First-principles data

Calculations on TiNb₂Al [P4/mmm, tetragonal] with DFT-r2SCAN (remark: elastically unstable) yield a ρ of 6.32 g cm⁻³. With r2SCAN shifted to the HSE06 gap, we obtain for MgThSe₃ [Cmcm, orthorhombic] a refractive index n along [100] at λ = 589 nm of 3.11, a nb(589 nm) of 2.92 and a nc(589 nm) of 3.07. With DFT-r2SCAN, we obtain for Na₃MnSc₂S₆ [C2/m, monoclinic] a magnetisation μ0M of 0.20 T and a spin polarization at the Fermi level of 100 %. With r2SCAN+rVV10 shifted to the HSE06 gap, we obtain for Rb₂AgPSe₄ [P1̄, triclinic] a zero-frequency electronic refractive index of 2.23, an ε_inf of 4.98, a refractive index at 589 nm of 2.40, a long-wavelength Δn of 0.076, a birefringence at a wavelength of 589 nm of 0.116 and a lowest photon energy with direct absorption coefficient α_dir ≥ 1 μm⁻¹ of 2.57 eV. With DFT-r2SCAN, we obtain for Ca₂PtZn₆ [P3̄m1, trigonal] a small-sphere absorption in water over the 400–700 nm range of 19 μm²/μm³ and a small-sphere absorption in water over the 700–1350 nm range of 3.6 μm²/μm³. Calculations on ScTeSe [Cmcm] with r2SCAN+rVV10 yield a 3d orbital population per Sc atom (occupied states) of 1.7, a 5s orbital population per Te atom (occupied states) of 1.8, a centroid of the occupied Te 5s PDOS (EF = 0) of -11.45 eV, a 5p orbital population per Te atom (occupied states) of 4.3, a centroid of the occupied Te 5p PDOS (EF = 0) of -3.05 eV and a 4p orbital population per Se atom (occupied states) of 4.8. With DFT-r2SCAN, we obtain for HfRhPdIn [F-43m] an average volume of hafnium atoms by Bader partitioning of 13.2 Å3, an average volume of rhodium atoms by Bader partitioning of 20.1 Å3, an average volume of palladium atoms by Bader partitioning of 18.9 Å3 and an average volume of indium atoms by Bader partitioning of 16.3 Å3. With r2SCAN shifted to the HSE06 gap, we obtain for LiY₂MnS₅ [Cmc2₁, orthorhombic] a refractive index n along [100] at λ = 589 nm of 2.60, a nb(589 nm) of 2.54 and a nc(589 nm) of 3.26.